Ba₂Cd₂As₃ (space group C2/m, no. 12), neutral arsenic monovacancy (V_{As}) (3-fold site), 42 atoms per supercell, pure elements as reference by r2SCAN+D4 (remark: doubtful) -> defect formation energy 2.51 eV
CaCo₂Si₂N (space group I4/mmm, no. 139), boron at the nitrogen position (B_{N}), 1 out of 5 by HSE06 (remark: doubtful: it includes the strain energy of another functional's geometry) -> substitution energy E_sub 3.22 eV
Y3Rh2NiIn3 (space group P-62m) by PET-OMat-S (machine-learned potential) -> elastic stiffness constant C44 46.50 GPa, νH 0.354, polycrystalline longitudinal elastic wave velocity vl 4.017 km/s, S-wave velocity of the polycrystalline material 1.908 km/s, elastic Debye temperature θD 231.8 K
Ag₂Cu₇ (100) surface (space group C2/m, no. 12), thickness t = 5.2 Å by r²SCAN -> work function φ 4.39 eV
ZrTa₂MoC₃ (space group Cm, no. 8) by PBEsol -> V/N 12.3 Å3/atom
MnFe₂ZnN (space group P4/mmm, no. 123) by r2SCAN+rVV10 -> DOS within ~0.4 eV of EF 0.511 states/eV per atom, DOS spin polarization near EF -63.64 %, highest spin moment of any atom 3.201 μ_B
CuSnSb₂ (110) surface (space group I4̄2d, no. 122), thickness t = 4.3 Å by LDA -> work function φ 4.85 eV
Ca4Ag2InGa (space group R-3m), Hg substituting for Ga, 1 in 4 by r2SCAN+SOC -> DOS within ~0.4 eV of EF 0.583 states/eV per atom